InGaZnO4 in the amorphous phase, In atom (bonded to 6 O; 2.60 Å from the defect) at an O vacancy holding two H (charge +2; as one H on metal and a hydroxyl; the missing O was bonded to 2 In, 1 Ga and 1 Zn; nearest metals In at 2.0 Å, Zn at 2.1 Å, Ga at 2.3 Å, In at 2.8 Å and Zn at 3.2 Å) by LAK on r²SCAN geometries (remark: such values missed their lab check, which had only other elements; a learned potential made the glass) -> quadrupole coupling C_Q of ¹¹⁵In 187 MHz